Within r2SCAN+SOC, monoclinic Ag2Lu2Ba2SeS5 [Cm] is found to have a hole mass (harmonic mean over directions) of 0.564 m_e.
LiInS2 [P3m1] was studied in LDA (remark: doubtful), where its hole mass (harmonic mean over directions) equals 0.627 m_e.
rhombohedral ZnPb2MgTe4 [R3m] was studied in r2SCAN+rVV10+SOC, where its hole mass (harmonic mean over directions) equals 0.413 m_e.
hexagonal LaHBrI [P63mc] was studied in vdW-DF3-opt1, where its hole mass (harmonic mean over directions) equals 1.317 m_e, its shear modulus (Hill average) equals 15.63 GPa, its Young's modulus (Hill average) equals 38.78 GPa, its elastic constant C11 equals 77.94 GPa and its elastic constant C12 equals 18.98 GPa.
trigonal BaLi2Te2 [P-3m1] was studied in r²SCAN, where its hole mass (harmonic mean over directions) equals 0.484 m_e.
Within OFR2, trigonal AlGaScN3 [P3m1] is found to have a hole mass (harmonic mean over directions) of 0.676 m_e.
tetragonal V2InLuO8 [I-4] was studied in optB86b-vdW (remark: doubtful), where its hole mass (harmonic mean over directions) equals 2.404 m_e.
orthorhombic Li2GeO3 [P212121] was studied in r2SCAN+D3(BJ) (remark: doubtful), where its hole mass (harmonic mean over directions) equals 5.627 m_e.
orthorhombic SnTiSe4 [P2221] was studied in r²SCAN (remark: doubtful), where its hole mass (harmonic mean over directions) equals 1.743 m_e.
Within PBEsol, Rb2K3LiO2Te [Pmm2] (remark: doubtful) is found to have a hole mass (harmonic mean over directions) of 2.328 m_e.
hexagonal Ca3BPO3 [P63/mmc] was studied in r²SCAN (remark: doubtful), where its hole mass (harmonic mean over directions) equals 1.548 m_e.
cubic PtZrGe [F-43m] was studied in TM, where its hole mass (harmonic mean over directions) equals 0.407 m_e.
Within PBEsol+D3(BJ), monoclinic ordered Al0.75In0.25Se2 [Cm] is found to have a hole mass (harmonic mean over directions) of 0.590 m_e.
rhombohedral In2LuKBr6 [R3] was studied in r2SCAN+rVV10 (remark: doubtful: it relaxed to a cell whose proportions differ from the given one's by over 8%), where its hole mass (harmonic mean over directions) equals 2.454 m_e.
Within PBEsol, rhombohedral ordered Mg0.8Cd0.2Te [R3m] is found to have a hole mass (harmonic mean over directions) of 0.361 m_e, a shear modulus (Hill average) of 12.09 GPa, a Young's modulus (Hill average) of 32.74 GPa, an elastic constant C11 of 57.26 GPa and an elastic constant C12 of 29.56 GPa.
Within PBEsol, HfTeF2 [R3m] is found to have a hole mass (harmonic mean over directions) of 0.287 m_e, a shear modulus (Hill average) of 46.95 GPa, a Young's modulus (Hill average) of 123.8 GPa, an elastic constant C11 of 221.8 GPa and an elastic constant C12 of 121.4 GPa.